Task: estimate the transition-state theory on rev-vdW-DF2//r²SCAN+rVV10 (no better than guessing on published processes) result for the initial uptake of (tert-butylimido)tris(dimethylamido)tantalum with no inhibitor on bare Cu(111) surface versus a methylated amorphous SiO2 surface used to model SiOCH, with 2.8 Si-CH3 and 1.4 OH per nm² (partial pressure of the precursor: 10 Pa) (remark: this method missed its lab check on sticking probabilities; first steps on ideal surfaces, not a film's selectivity; one patch of a glass that a learned potential made; the limits are for a further step that takes 1 s or no time; the slab may have a lower form; this approach missed its lab check on selectivity; uptake on Cu(111) may be too high; uptake on SiOCH may be too high).
Answer: lower limit of log10 r_uptake(Cu(111)) − log10 r_uptake(SiOCH) at 150 °C -2.6, lower limit of log10 r_uptake(Cu(111)) − log10 r_uptake(SiOCH) at 250 °C -3.8, upper limit of the log10 uptake-rate ratio Cu(111)/SiOCH at 150 °C -1.0 and upper limit of the log10 uptake-rate ratio Cu(111)/SiOCH at 250 °C -2.5